## MoPO4 (Cmcm)
r2SCAN+U results
rate of change of the band gap with pressure: 23.8 meV/GPa
calculated slope of Eg versus the natural logarithm of volume: -2.52 eV
calculated volume deformation potential of the minimum direct band gap: -2.52 eV
d ln M/d ln V: 0.12
B: 106 GPa

## Rb4K2Fe2O5 (C2/m)
r2SCAN+U results
rate of change of the band gap with pressure: 87.7 meV/GPa
calculated slope of Eg versus the natural logarithm of volume: -3.13 eV
calculated volume deformation potential of the minimum direct band gap: -3.13 eV
d ln M/d ln V: 0.11
B: 35.7 GPa